| Compound | Space group | Case | Functional | Remark | Work function [eV] |
|---|---|---|---|---|---|
| Y₃C(112̄0) surface | R3̄m | thickness t = 8.9 Å | r2SCAN+SOC | - | 2.95 |
| Fe₃Ga₂(101̄1) surface | R3̄m | thickness t = 8.3 Å | DFT-r2SCAN | - | 4.46 |
| Ni3InAl2 | P4/mmm | (110) surface, 6.2 Å film | DFT-PBEsol | - | 4.73 |
| Zr2TaMoC4 | R3m | (11-20) surface, 8.0 Å film | DFT-PBEsol | - | 3.65 |
| CePtSi(1 0 0) surface | I4₁md | thickness t = 6.1 Å | DFT-HSE06 | - | 3.60 |
| UAs2 | P4/nmm | (100) surface, 7.8 Å film | PBEsol+SOC | - | 4.27 |
| Ba₃Zn₄Ge₂(1 1 0) surface | C2/m | thickness t = 12.4 Å | DFT-r2SCAN | - | 3.06 |
| TaNi₂Al | - | thin film exposing the (110) face, approx. thickness 13 Å, Pt instead of the outermost Ni | DFT-HSE06 | - | 4.61 |
| BaAu₂InSn(1 0 0) surface | I4̄m2 | thickness t = 6.9 Å | DFT (LDA) | - | 3.90 |
| FePt₄Ni₄(1 0 0) surface | I4/mmm | thickness t = 7.8 Å | WC | - | 4.73 |
| ordered Sr₀.₅Ca₀.₅Ga | - | thin film exposing the (010) face, ~8 Å thick, indexed on the ordered crystal's axes | DFT-HSE06 | doubtful: this k-mesh is coarse for a metal | 2.76 |
| Fe4Rh5Zn | P4/mmm | (101) surface, 11.6 Å film | HISS | - | 3.72 |
| Ag₅Se₄(1 0 1) surface | I4/m | thickness t = 11.8 Å | BEEF-vdW | doubtful: the cells may differ in a second way, such as a distortion that only some of them made, so their differences needn't come from the stated change | 5.50 |
| Y₂Sc₄Sn₃O₂(1 0 1) surface | I4/mmm | thickness t = 8.5 Å | HISS | - | 2.91 |
| TiRh₂Si(1 0 0) surface | I4/mmm | thickness t = 7.8 Å | rVV10 | - | 4.49 |
| NbMo₂SSe₅ | - | two-dimensional (2D) nanosheet | DFT-PBEsol | - | 5.47 |